## CaYAsS in P4/mmm
SevenNet-l3i5 (machine-learned potential) results
remark: without LO-TO splitting
top optical phonon: 223 cm-1

## β-tin nitride
PET-OMAD-S (machine-learned potential) results
remark: without LO-TO splitting
top optical phonon: 755 cm-1

## monoclinic MgZn5O6 in C2
rigid-ion Morse (force field) results
remark: without LO-TO splitting
top optical phonon: 631 cm-1

## trigonal HfTiSi2C4 in P3m1
PBE results
remark: without LO-TO splitting
top optical phonon: 801 cm-1